Computed values

When the (11-20) surface of NiAl6 (R-3m) (7.0 Å film) is calculated with MACE-MPA-0 (machine-learned potential), the surface energy is 1.07 J/m2. When V substituting for Ta (6-fold site) in Ta2NbN3 (P-62c) (8.33% V) is calculated with r2SCAN, the density of states within about 0.4 eV of the Fermi level is 0.124 states/eV per atom. We ran HSE06 on a neutral Sb antisite on the Al site (SbAl) (site 2 of 4) in Al$_{6}$As$_{3}$SbP$_{2}$ (Cm, No. 8) (simulation box of 36 atoms) and found that its computed widest gap near the Fermi level is 0.596 eV and its computed gap between filled and empty levels is 0.571 eV. When Zn2SeS (Cm) is calculated with LDA, the volume is 20.2 Å³/atom. We ran PBE+D3(BJ) on the (0 1 0) B$_{2}$NAs surface (C2/m, No. 12) (5.3 Å thick layer) and found that its electron affinity is 4.79 eV. In the lab, ZnSe (F-43m) shows an ionisation energy of 6.76 eV. When the (10$\bar{1}$0) 2H-zinc monoselenide surface (13.8 Å thick layer) is calculated with LDA, the ionization energy is 5.69 eV. We ran LDA on the (1 0 0) Al$_{2}$Cu surface (C2/m, No. 12) (11.9 Å thick layer) and found that its work function is 4.30 eV. When the (001) surface of Ta2HfSi6 (C222) (13.3 Å film) is calculated with PBE (remark: doubtful: it includes the strain energy of another functional's geometry), the surface energy is 2.40 J/m2. When the (1 0 0) CaFeCoP$_{2}$ surface (I$\bar{4}$m2, No. 119) (3.8 Å thick layer) is calculated with LDA (remark: doubtful), the work function is 4.15 eV. When the (11$\bar{2}$0) CdSnSb$_{2}$ surface (R3m, No. 160) (4.7 Å thick layer) is calculated with PBE, the mean distance to the nearest neighbour is 2.788 Å, the distance between the film's outermost nuclei is 3.371 Å and the shortest distance between two atoms is 2.775 Å. When the (11-20) surface of BaSi2 (P6/mmm) (4.1 Å film) is calculated with PBEsol, the work function is 3.34 eV. We ran r2SCAN on Sn substituting for P (site 4 of 5) in In6P5Sb (P1) (1 in 15) (remark: doubtful: it includes the strain energy of another functional's geometry) and found that its substitution energy is 1.71 eV. We ran r2SCAN on PdNiGaAs (Pmn21) and found that its lattice constant a is 3.479 Å, its lattice constant b is 5.654 Å and its lattice constant c is 6.062 Å. We ran PBEsol on the neutral In vacancy (VIn) in ordered In$_{0.25}$Al$_{0.75}$N (P3m1, No. 156) (simulation box of 32 atoms) (remark: doubtful: the moment doesn't fit the electron count, so bands are partly filled on this k-mesh) and found that its net spin moment of the cell is 1.998 μB and its largest spin moment on one atom is 0.351 μB. We ran GW (G₀W₀@PBE) on ordered Sn$_{0.5}$Si$_{0.5}$O$_{2}$ (Pmn2$_{1}$, No. 31) and found that its computed band gap is 3.57 eV. We ran PBE on ordered SrZr$_{0.5}$Ti$_{0.5}$O$_{3}$ (P4mm, No. 99) and found that its volume is 13.6 Å³/atom.